First-principles data

Within PET-OMAD-S (machine-learned potential), Sr6GeN2 in C2/m is found to have a ΔH_f of -0.52 eV per atom.